monoclinic double perovskite La2MgHfO6; r²SCAN; mean Bader charge (La): 2.13 e; mean Bader charge (Mg): 1.76 e; mean Bader charge (Hf): 2.63 e; mean Bader charge (O): -1.44 e